Calculated properties

Within r2SCAN+D3(BJ), In5Ga3Se5S3 [Pm] (+3% biaxial strain in the (001) plane) is found to have a direction-averaged hole mass m$_{h}$ (harmonic mean) of 0.209 m₀, a strain-induced change in total energy of 13.96 meV/atom and an average in-plane stress (σ$_{xx}$ + σ$_{yy}$)/2 (tensile > 0) of 2.729 GPa.